* solute Co atom at the [1-10] symmetric tilt CSL boundary Σ27(115) in fcc Cu, X_Cu substitutional at the GB, distance to GB plane 2.6 Å, one X atom per 1.00 nm²: r2SCAN (remark: this method missed its lab check) ΔE_seg (bulk Cu substitutional reference, negative = exothermic segregation) 0.01 eV